Computed values

- L12 TiIr3 (Pm-3m), (311) surface, 6.9 Å film: DFT-r2SCAN calculated band gap 0.0 eV